DFT results

formula, symmetry, case, method, remark, result
NbP, I41md, "free-standing 0.67 nm thick (100) film, 4 atomic layers, with 2.6 H atoms/nm² adsorbed in an ordered layer on the top face", r2SCAN, this method missed its lab check on elements' work functions, work function (mean of the top and bottom faces) 4.65 eV
WSi₂ (tungsten disilicide), "I4/mmm, no. 139", "freestanding 3.12-nm-thick (001)-oriented thin film, 24-atomic-layer slab, Si-terminated on both sides, unrelaxed spacing of 1.29 Å to the subsurface W layer", RPBE on rescaled r2SCAN geometries, this method missed its lab check on elements' work functions, work function 4.43 eV
Ta(110) + 3.3 O/nm² (adsorbed on the bare surface), -, surface area of 0.92 nm² per cell, rev-vdW-DF2//r2SCAN+rVV10, r2SCAN+rVV10 missed its lab check on level shifts, work function 4.59 eV; change in work function from the unmodified surface -0.34 eV
"initially bare Ir(100), after adsorbing 6.8 Br per nm²", -, 1.18 nm² cell, RPBE//r2SCAN+rVV10, r2SCAN+rVV10 missed its lab check on level shifts, work function 4.78 eV; change in work function from the unmodified surface -0.62 eV